Calculated properties

Compound & Symmetry & System & Functional & Remark & Result \\
\hline
clean Cu(100) surface & - & surface Cu atom (bonded to 8 Cu, and to 2 O of the adsorbate; 0.1 Å above the adsorbate-free surface's top heavy atom; one of 2 alike) beside reacted O3 (split into O (on Cu) and O2 (on Cu)), surface concentration Γ = 0.99 nm⁻² & r2SCAN+rVV10 & other products may be lower & shortest Cu-Cu bond distance 2.49 Å; longest Cu–Cu bond length 2.66 Å; distance from Cu to the nearest O atom of the adsorbate 2.00 Å; longest surface–adsorbate Cu–O bond 2.02 Å \\
gas-phase reaction GaEt3 + NH3 → GaEt2(NH2) + C2H6 & - & - & ωB97M(2)//PBE0-D3(BJ) & not checked against measurements; the barrier from the reactants' complex may be much higher & Δ‡H (one step, 298 K, from separated reactants) 69.1 kJ/mol \\
gas-phase reaction Al(C2H5)F2 → AlF2 + C2H5 & - & - & a collision-limit estimate on PBE0-D3(BJ) with Lindemann falloff & not checked against measurements & decadic logarithm of the maximum rate coefficient in s⁻¹ at 300 °C in 100 Pa of N2 -9.6 \\
a-InGaZnO4 at a low density of 4.75 g/cm³ & - & In atom (bonded to 5 O and 1 H; to 6 O without the defect; 2.40 Å from the defect) at interstitial H (charge -1; as H on metal; nearest metals Ga at 1.7 Å, In at 2.0 Å, In at 2.4 Å, In at 3.2 Å and Ga at 3.4 Å) & r2SCAN & such values missed their lab check, which had only other elements; a learned potential made the glass; usually not the lowest form at this charge & C_Q(¹¹⁵In) 329 MHz; EFG asymmetry parameter η 0.65 \\
ordered Hf0.5Zr0.5O2 & Pc & migration of the Ti interstitial, an ordered alloy, path: the lowest for long-range travel along one line, charge +2 & PBEsol & depends on the cell's size; a change of spin could lower the barrier; a rival form or path lies close; the supercell may bias an open shell's anisotropy; not checked against measurements & dE_m/dε for in-plane biaxial strain, (001) plane (ε > 0 in tension) -87 meV/%; dE_m/dε (uniaxial stress ∥ [100], tensile ε > 0) -68 meV/% \\
a-In-Zn-O (cation ratio In:Zn = 1:1) & - & O atom (bonded to 1 In and 3 Zn at 1.93 to 2.17 Å), quenched sample no. 3, free of defects & LAK on r2SCAN geometries & such values missed their lab check; a learned potential made the glass; the sign means little, as η is near 1 & ¹⁷O C_Q -2.60 MHz \\
tungsten (W) & Im-3m & W vacancy at the unstable stacking fault for 1/2[11-1](112) slip & r2SCAN & - & relaxation volume far from the fault -5.6 Å^3 \\
short-circuited metal-insulator-metal stack of hexagonal wurtzite AlN(0001) with RuO2-terminated SrRuO3(001) on both sides & - & 8 cation planes thick, cubic perovskite SrRuO3 strained to fit the film, single domain & PBEsol on r2SCAN+rVV10 geometries & the same calculation in HSE06 missed its lab check; an electrode reconstructed; an interface reacted; sensitive to spin & electron injection barrier at the electrode from which the polarization points away 2.65 eV; electron injection barrier at the electrode to which the polarization points 1.90 eV; hole barrier height for polarization directed away from the interface 1.55 eV; hole Schottky barrier height with polarization pointing toward the interface 2.30 eV \\
conversion of the ring species cyclo[C(CCH3)CHCH(O)CHCH]* to cyclo[C(CCH2)CHCH(O)CHCH]* with release of H* onto Ru(10-11) & - & - & rev-vdW-DF2 & this method missed its lab check & activation barrier relative to the adsorbed reactant 0.33 eV \\
MoBr2 & Cmce & - & rev-vdW-DF2 & - & phonon cutoff frequency ν_max, excluding LO–TO splitting 323 cm⁻¹; zero-point vibrational energy 0.030 eV/atom; phonon entropy at 298 K per mole of formula units 109.5 J/(mol K) \\
α-quartz SiO2 & P3221 & Sn on Si's site next to a vacancy of O, net spin 1 μB at charge +1 and 0 μB at charge 0 & HISS & one charge is never the lowest (negative U); one vibration describes it poorly; such barriers missed their lab check, and real ones can be far lower & classical thermal barrier for hole capture from the 1D configuration-coordinate model, starting charge state 0 0.01 eV; E_b (Marcus), hole capture, q = 0 0.00 eV \\
clean Si(001)-2×1 with one Sb atom at the nearest top-layer site of the same type, not bonded to the site & - & reaction BH3(g) → BH2* + H* (dissociative adsorption) at the two atoms of one dimer (bare Si and bare Si), cell cross-section 2.36 nm² parallel to the surface & RPBE//r2SCAN+rVV10 & not checked against measurements & precursor-state adsorption energy before reaction (negative = bound) -1.68 eV; energy of the product relative to the separated reactants -1.66 eV \\
otherwise hydrogen-terminated Si(110) surface & - & band of the bend of SiH bonded to three Si (mixed with the bend of H bonded to Ge and Si; 2 modes per cell) at the reacting site after the step GeH3* → GeH* + H2(g) (at two bonded surface atoms (Si-GeH3 and Si-H)), cell covering 1.3 square nanometres & r2SCAN+rVV10 & not checked against measurements; this method's intensities are noisy on Si and Ge, and weak ones by twofold or more; the product may have lower forms & infrared band strength per cell for out-of-plane polarisation 1.6 km/mol \\
hydrogenated amorphous silicon carbonitride (a-SiCN:H, 21 at.% H, Si46N32C26H28 cell) & - & reaction Si-N + NH3 → Si-NH2 + H-N of one molecule with one Si-N bond, local environment of one typical 1.73 Å bond: 1 H, 2 N and 1 C around the attacked Si, 3 Si around the departing N, with angles of 123° and 126° to the bond at the latter & PBE0-D3(BJ) on r2SCAN+rVV10 geometries & not checked against measurements; the glass is a bond-switching model; other bonds change too; this glass's gap and easiest reactions may be those of defects & E(pre-reaction complex) − E(empty glass) − E(free molecule) 1.58 eV \\
Re3As7 & Im-3m & r2SCAN structure & LAK + Boltzmann transport with a constant mean free path & not checked against measurements & transverse Lorentz-force magnetoresistance Δρ/ρ (mean over three axes, B × MFP = 100 T nm) 5.4 %; transverse Lorentz-force magnetoresistance Δρ/ρ (mean over three axes, B × MFP = 1000 T nm) 130 %; three-axis-averaged longitudinal orbital magnetoresistance at Bλ = 100 T·nm 2.0 %; three-axis-averaged longitudinal orbital magnetoresistance at Bλ = 1000 T·nm 27 % \\
amorphous indium gallium zinc oxide with an atomic ratio of In:Ga:Zn = 4:1:1 & - & In atom (bonded to 5 O; to 6 O without the defect; 2.41 Å from the defect) at an O vacancy holding two H (charge +2; as one H on metal and a hydroxyl; the missing O was bonded to 3 In and 1 Zn; nearest metals Zn at 1.9 Å, In at 2.1 Å, In at 2.2 Å, In at 2.4 Å and In at 3.6 Å) & r2SCAN & such values missed their lab check, which had only other elements; a learned potential made the glass; the sign means little, as η is near 1 & C_Q(¹¹⁵In) -191 MHz; EFG asymmetry parameter η 0.92 \\
P21/c Hf0.5Zr0.5O2 with 6.25% of the cations replaced by Si & - & lattice-matched to the polar phase's (001) plane under -1% biaxial strain, own minimum-energy orientation, cation disorder from a single Hf15Zr15Si2O64 SQS & r2SCAN & not checked against measurements; the monoclinic phase is strongly distorted & average low-frequency dielectric constant at constant strain 19.0; zero-frequency out-of-plane permittivity, strain-clamped, with the long axis along the film normal and an in-plane twofold axis 17.0; average high-frequency dielectric constant ε_∞ 4.60; lowest principal clamped static permittivity ε^S 16.3; intermediate principal value of the clamped static dielectric tensor 18.0; ε_max^S (static, largest principal value) 22.8 \\
reaction of CH3C(O)OOH with SiH3(GeH3) in water to give CH3COOH and SiH2(OH)(GeH3) & - & 1 M undissociated species in pure water, implicit solvent only & PBE0-D3(BJ)/SMD//B3LYP-D4 & checked against only a few measurements & Gibbs free energy change for the reaction at 25 °C -401.9 kJ/mol \\
zincblende silicon carbide & - & silicon–carbon divacancy, 3C polytype, charge -1, spin 1/2, about Cs symmetry, nucleus: C with 4 Si at 1.88 to 1.91 Å, 2.94 Å from the atom with the most spin & r2SCAN on HSE06 geometries & - & spin density integrated over the atom's Voronoi cell 0.032 electrons \\
TiO2 in the rutile structure with Zn on 1 of the Ti sites and 1 O site left vacant in 8 formula units & - & most stable configuration found, fully relaxed cell, monoclinic Cm, parent rutile axes with a ≤ b, monodomain, constant strain, T = 0 K & LDA & the same calculation in r2SCAN+rVV10 missed its lab check; the cell is polar, so this may be a frozen ferroelectric's response; undoped rutile TiO2 comes out much too soft & lowest eigenvalue of ε(0) 50.9; median eigenvalue of the static permittivity tensor ε_s 60.3; maximum static dielectric eigenvalue ε_max 80.7 \\
the gas-phase ion-pair formation e⁻ + RuH(PF3)4 → Ru(PF3)4⁺ + H⁻ + e⁻ & - & - & PBE0-D3(BJ)//ωB97X-D3(BJ) & not checked against measurements & thermochemical threshold at 0 K 9.58 eV \\
BH(a) → B(a) + H(a) dissociation step on the Mo(111) facet & - & - & optB88-vdW//rev-vdW-DF2 & not checked against measurements & reaction energy with each species adsorbed separately 0.07 eV \\
gaseous SnF(OH) & - & name: fluoro(hydroxo)tin & binary-encounter-Bethe (BEB) theory on Hartree-Fock orbitals with an ωB97M-V threshold & not checked against measurements & total electron-impact ionization cross section at 100 eV 6.04 Å²; total electron-impact ionization cross section at 200 eV 5.05 Å²; total electron-impact ionization cross section at 500 eV 3.11 Å²; total electron-impact ionization cross section at 1000 eV 1.92 Å² \\
amorphous indium gallium zinc oxide with an atomic ratio of In:Ga:Zn = 5:1:3 & - & O atom (bonded to 3 In and 1 Zn; 2.98 Å from the defect) at interstitial H (charge +1; as a hydroxyl; nearest metals In at 2.5 Å, In at 2.6 Å, In at 2.7 Å, In at 2.7 Å and In at 3.0 Å) & HSE06 on r2SCAN geometries & such values missed their lab check; a learned potential made the glass & ¹⁷O C_Q -2.54 MHz \\